First-principles data

compound; functional; decadic logarithm of the forward rate coefficient in s⁻¹ at 200 °C; decadic logarithm of the forward rate coefficient in s⁻¹ at 300 °C; decadic logarithm of the forward rate coefficient in s⁻¹ at 400 °C; 300 °C reverse rate constant per site at unit coverages, log10(k/s⁻¹)
bond scission of adsorbed CHCCHCHO that gives CHCCHCO* and H* on rhodium (100); harmonic transition-state theory on RPBE//rev-vdW-DF2; 11.0; 11.5; 11.9; 8.0